{"compound": "cuprite Cu2O", "system": "niobium atom occupying a copper lattice site", "method": "r²SCAN", "remark": "this charge state isn't settled", "Bader charge of the Nb atom (defect charge +2) [e]": 1.52}